Compound & Space group & Theory & V/N [A^3/atom] \\
\hline
CaLa2CSn & P4/mmm & HISS & 27 \\
Ca2VI6 & P-31m & r2SCAN+D3(BJ)-ATM & 38 \\